Calculated properties

[DFT (r2SCAN)] Cu4F12K3 [I4mm]: E_f = -2.2 eV per atom
[DFT (r2SCAN)] CdSnS2 [R-3m]: E_f = -0.5 eV per atom
[DFT (r2SCAN)] CFe6NiZn [I-4m2]: E_f = 0.1 eV per atom
[DFT (PBE)] Cr2Si6V [C222]: E_f = -0.4 eV per atom
[DFT (r2SCAN)] OsSiY [Pnma]: E_f = -0.7 eV per atom
[DFT (r2SCAN)] CdHfN2 [P3m1]: E_f = -1.0 eV per atom
[DFT (r2SCAN)] Ga5Os3Y4 [Amm2]: E_f = -0.6 eV per atom
[DFT (r2SCAN)] Cu2Li3O4 [C2/m]: E_f = -1.4 eV per atom
[DFT (r2SCAN)] CsSrBr3 (cesium strontium bromide) [Pnma]: E_f = -2.3 eV per atom
[r2SCAN+rVV10] Tl2BaCr2O8 [R-3m]: E_f = -2.1 eV per atom
[rev-vdW-DF2] As2SSe [Pc]: E_f = -0.1 eV per atom
[r2SCAN+rVV10] Na2O2Pd [C2/m]: E_f = -1.2 eV per atom
[DFT (r2SCAN)] FeRu4Sc2Ti [I41/amd]: E_f = -0.4 eV per atom
[DFT (PBE)] Ba2O3SSi [Cmc21]: E_f = -2.6 eV per atom
[r2SCAN+U+rVV10] Cl6VW [P2/m]: E_f = -1.3 eV per atom
[r2SCAN+rVV10] As2Cu2Li [C2/m]: E_f = -0.2 eV per atom